Simulation summary

When a surface Ta atom (bonded to 6 N; 4.1 Å below the surface's top heavy atom; one of 12 alike) of θ-TaN(0001), with a full layer of NH in the places of the next N is calculated with PBEsol ΔSCF on r2SCAN+rVV10 geometries (remark: its lab check passed, but had no case like this; an idealized termination; the slab is probably too thin, so it may be 0.4 eV off), the core-level Ta 4f7/2 binding-energy shift (relative to the substrate's own line) is -0.44 eV. We ran DFT-HSE06 on hafnium at the yttrium position in cubic yttrium sesquioxide (24d Wyckoff site with 6 oxygen neighbors, average site–O distance 2.28 Å) (remark: this charge state isn't settled) and found that its distance from the Hf atom to its nearest neighbour, O (charge -1) is 2.08 Å and its displacement of the Hf atom from the lattice site (charge -1) is 0.43 Å. We ran RPBE-D3//r2SCAN+rVV10 on W(NtBu)2(NMe2)2 adsorbed on hydroxylated monoclinic HfO2(-111), with 2.3 terminal OH and 2.3 bridging OH per nm² (coverage 0.57 per nm², intact) (remark: not checked against measurements; at best metastable, as a reacted form is lower in r2SCAN+rVV10) and found that its adsorption energy (negative if bound) is -1.44 eV. When Si–Si bond cleavage in the silicon cluster model SiH3-SiH3 by H2F3⁻ in aqueous solution (microsolvated by 3 extra waters, 1 mol/L etchant, associative route, not the most favorable path found) is calculated with DLPNO-CCSD(T)/CBS//B3LYP-D4 plus ωB97M-V/SMD solvation (remark: this method missed its lab check), the Gibbs energy barrier at 25 °C (largest rise from the reactants or any minimum reached first) is 112.9 kJ/mol. When the oxidation of the Ge–H bond in the Ge cluster model Ge(GeH3)F2-H by H2O2 in aqueous solution (reactants plus 3 explicit H2O, etchant conc. 1 M, multistep oxidative route) is calculated with LC-ωPBE-D3(BJ)/SMD//B3LYP-D4 (remark: this method missed its lab check; the change with temperature is unreliable; ωB97M-V's barriers for Ge and SiGe are far above those from measured etch rates), the log10 of the Eyring rate per bond in s⁻¹ (80 °C, 1 mol/L of etchant) is -11.7. When the band of the symmetric C-H stretch of CH2 bonded to C and N (the lower in wavenumber of 2 such; one mode per cell) at the reacting site after the step Hf(NEtMe)4 → Hf(NEtMe)3* + NEtMe* on bare Si(100), with buckled dimers (p(2×2)) (1.2 nm² cell) is calculated with rev-vdW-DF2 (remark: the product may have lower forms), the harmonic wavenumber is 2835 cm-1. We ran r2SCAN on r2SCAN+rVV10 geometries on an F atom (bonded to C; one of 2 alike) of intact adsorbed CF2 on Ir(111), with a quarter layer of O in fcc hollows (2×2) (coverage 0.98 per nm²) (remark: at best metastable, as a reacted form is lower) and found that its Bader charge of F (ground state) is -0.65 e, its Bader charge of F (with the core hole, counting its charge) is 0.03 e and its adsorbate's gain of Bader electrons with the core hole (which overstates the charge transfer) is 0.70. When the reaction Ti-O + H2 → Ti-H + H-O of one molecule with one Ti-O bond in TiO2 (amorphous) (for one 2.22 Å bond chosen as representative, with 6 O around the Ti under attack and 4 Ti around the leaving O, at 101°, 109° and 141° to the bond) is calculated with r2SCAN on r2SCAN+rVV10 geometries (remark: barely checked against measurements; a learned potential made the glass; other bonds change too; probably about 0.2 eV too low, to judge by coupled cluster on molecules; the search is unsure in glasses with a metal; reducing the cations instead may be far more favourable), the activation barrier (from the molecule's lowest state beside the bond) is 1.80 eV. We ran transition-state theory on r2SCAN on r2SCAN+rVV10 geometries on one H2O molecule in amorphous SiO2 of low density (remark: not checked against measurements; the glass is a bond-switching model; uncertain by an order of magnitude or more; a real film may be far more permeable; in some cells what the saddle joins is unconfirmed, or a lower path may be missing, or the top is approximate, as no saddle converged, or one of the path's saddles is unconfirmed, so the barrier may be too low) and found that its log10 of the permeability in mol/(m s Pa) (dilute gas, 200 °C, median over 5 cells) is -13.2, its log10 of the permeability in mol/(m s Pa) (dilute gas, 400 °C, median over 5 cells) is -13.4 and its log10 of the permeability in mol/(m s Pa) (dilute gas, 900 °C, median over 5 cells) is -13.4. We ran DFT-r2SCAN on a free-standing wire, 1.19 nm across and running along [10-10], of tungsten monocarbide (WC) (space group P-6m2, #187) (54-atom W27C27 repeat unit) (remark: this method missed its lab check on elements' work functions; magnetic here, unlike the bulk, perhaps spuriously) and found that its work function is 4.39 eV. We ran LC-ωPBE-D3(BJ)/SMD//B3LYP-D4 on aqueous acid attack by H3O⁺ on cluster-modeled GeO2 (Ge(OH)3-OGe(OH)3) with hydrolytic Ge-O bond rupture (associative attack at 1 molar etchant, with 3 more water molecules included explicitly) (remark: this method missed its lab check; in ωB97M-V/SMD it lies below a neighboring minimum, so is no barrier from that side; probably too high, as the hydronium must stay beside the bond) and found that its Gibbs energy of the first transition state relative to the separated reactants (Ge-O forms, 25 °C) is 40.6 kJ/mol and its Gibbs energy of the second transition state relative to the separated reactants (H transfer, 25 °C) is 50.1 kJ/mol. When the dissociation of adsorbed HCOOH into adsorbed COOH and H on O-precovered Mo(110) (6.2 O atoms per nm²) (A = 1.12 nm²) is calculated with optB88-vdW//rev-vdW-DF2 (remark: the same calculation in rev-vdW-DF2 missed its lab check on clean surfaces' barriers; the barrier may be too high, as the path starts above the reactants' lowest state; the layer rearranges into a higher form than its reference, and a lower one may exist; any barrier to entering the layer is left out), the energy of the transition state relative to the gas-phase reactant is -0.75 eV. We ran PBE0-D3(BJ)//ωB97X-D3(BJ) on the gas-phase ion-pair formation e⁻ + AgCl(C2H4) → Ag(C2H4)⁺ + Cl⁻ + e⁻ (remark: not checked against measurements) and found that its thermochemical threshold energy at 0 K is 6.73 eV. When a substrate-free Hf0.5Zr0.5O2 film 4 cation layers thick, cut parallel to the (211) plane of the antipolar Pbca crystal (indices in the a, b, c = 10.0, 5.2, 5.1 Å setting, Hf/Zr alternating plane by plane, adsorbate-free) is calculated with one-shot HSE06 on r2SCAN+rVV10 orbitals and geometries (remark: not checked against measurements), the surface energy (mean of both faces) is 1.19 J/m², the energy relative to the bulk monoclinic (P21/c) phase is 474.4 meV per cation and the energy of the crystal that it was cut from relative to the bulk monoclinic (P21/c) phase is 54.8 meV per cation. When the loss of one H atom from adsorbed AlHI to the Al/Rh-terminated RhAl(110) surface, leaving AlI* and H* is calculated with RPBE//rev-vdW-DF2 (remark: a bond is so stretched that an adsorbate may be little more than its pieces), the activation barrier from the adsorbed reactant is 0.02 eV. We ran B2GP-PLYP-D3(BJ)//ωB97X-D3(BJ) on dissociative ionization of gaseous InH2(NiPr2) by electron impact to give InH2, rearranged NiPr2⁺ and 2 outgoing electrons (remark: not checked against measurements) and found that its thermochemical threshold energy at 0 K is 7.83 eV.